Simulation summary

When BaTeF6 (Fm-3m) is calculated with PBEsol, the single-crystal elastic constant C44 is 3.44 GPa and the Poisson's ratio (Hill) is 0.353. When TiSi4C5 (P3m1) is calculated with SevenNet-0 (machine-learned potential), the bulk elastic modulus is 204 GPa. When Rb2NaAsF6 (Fm-3m) is calculated with HSE06 (remark: doubtful: it includes the strain energy of another functional's geometry), the enthalpy of formation is -2.57 eV atom⁻¹. When Zn2Pb2SeS3 (Pm) is calculated with HSE06 (remark: without LO-TO splitting), the top zone-centre optical mode is 331 cm-1. When CsNaTe (P-6m2) is calculated with PET-OMAD-S (machine-learned potential), the modulus of rigidity (Hill average) is 6.80 GPa, the Young's modulus E in the Hill approximation is 17.50 GPa, the single-crystal elastic constant C11 is 31.04 GPa, the single-crystal elastic constant C12 is 15.98 GPa, the single-crystal elastic constant C13 is 5.56 GPa and the single-crystal elastic constant C33 is 17.19 GPa. We ran r2SCAN on Pt3Pd3Ag3In2Ga (Cmm2) and found that its enthalpy of formation is -0.35 eV atom⁻¹. When YSc2In2N5 (Cm) (under biaxial strain of +3% in the (001) plane) is calculated with DD-PBE0, the computed band gap is 2.03 eV. When LiNaMoSe4 (I-4) is calculated with HSE06, the computed direct gap E_g,dir is 2.008 eV. When Be2Hg4TeSe5 (Cm) (under biaxial strain of -1.5% in the (001) plane) is calculated with PET-OMAD-S+D3(BJ) (machine-learned potential) (remark: without LO-TO splitting), the top zone-centre optical mode is 532 cm-1. When Ga2BAlN3P (Pm) is calculated with r2SCAN, the ⟨d_NN⟩ (P site, 2-fold coordination) is 1.998 angstrom. We ran PBEsol on ScPt6Al (P4/mmm) and found that its enthalpy of formation is -0.89 eV atom⁻¹. We ran PET-MAD-S 1.6 (machine-learned potential) on Ta2NbSi2C5 (P3m1) and found that its volume is 12.6 A^3/atom.